B3LYP-D4/C-PCM with no outer waters run on [Sc(C2O4)(H2O)5]+ in aqueous media, capped trigonal prismatic, singlet, ligand bound by 2 carboxyl O; ligand, in any protonation state: oxalate finished: Sc–O(carboxyl) distance = 2.113 Å, shortest Sc–OH2 bond length = 2.176 Å, longest Sc–O(H2O) bond = 2.271 Å